Simulation summary

clean (110) surface of tungsten, reaction Hf(NMe2)4 → C8H23HfN4* + H* (by C-H scission; Hf(NMe2)4 = tetrakis(dimethylamido)hafnium) at a full inhibitor layer of acetylacetone (enol) (bound by Hacac → C5H7O2* + ½ H2; 2.7 per nm²), simulation cell cross-section 1.48 nm² / r²SCAN+rVV10 (remark: an unconfirmed saddle) / Bader charge on the reacting W atom in the transition state 0.18 e / Bader charge on the reacting C atom in the transition state 0.50 e / Bader charge on the reacting H atom in the transition state -0.31 e